## FeVO₃ (iron vanadium oxide) (space group P1̄, No. 2)
r²SCAN+U results
density: 4.95 g/cm³
energy above competing phases: 24 meV/atom